DFT results

[r2SCAN+rVV10] ZrIrSb (space group F-43m), (110) surface: semilocal ionisation energy = 4.44 eV, semilocal electron affinity = 2.75 eV
[r2SCAN+rVV10] pyrite PtP2(100): semilocal ionisation energy = 5.95 eV, semilocal electron affinity = 4.43 eV
[r2SCAN+rVV10] quartz-type GaAsO4(01-12): semilocal ionisation energy = 9.10 eV, semilocal electron affinity = 5.00 eV
[r2SCAN+rVV10] rosiaite (PbSb2O6), (0001)-oriented surface: semilocal ionisation energy = 5.67 eV, semilocal electron affinity = 3.02 eV
[r2SCAN+rVV10] NaTe2O4Cl(110) (space group P4/mmm, no. 123): semilocal ionisation energy = 7.14 eV, semilocal electron affinity = 6.63 eV
[r2SCAN+rVV10] CaSiF6(01-12) (space group R-3, no. 148): semilocal ionisation energy = 10.00 eV, semilocal electron affinity = 1.31 eV
[r2SCAN+rVV10] ilmenite NaBiO3 (space group R-3), (0001) surface: semilocal ionisation energy = 6.07 eV, semilocal electron affinity = 4.35 eV
[r2SCAN+rVV10] TlCuThSe3(010) (space group Cmcm, no. 63): semilocal ionisation energy = 4.59 eV, semilocal electron affinity = 2.73 eV
[r2SCAN+rVV10] PbTi3O8 (space group P-421m), (100) surface: semilocal ionisation energy = 7.62 eV, semilocal electron affinity = 5.83 eV
[r2SCAN+rVV10] Sc2SeS2(131) (space group C2/m, no. 12): semilocal ionisation energy = 5.45 eV, semilocal electron affinity = 4.56 eV
[r2SCAN+rVV10] Tl2AlTeI3 (space group P21), (10-1) surface: semilocal ionisation energy = 4.86 eV, semilocal electron affinity = 3.07 eV
[r2SCAN+rVV10] KAs4O6Cl (space group P6/mmm), (0001) surface: semilocal ionisation energy = 6.59 eV, semilocal electron affinity = 2.74 eV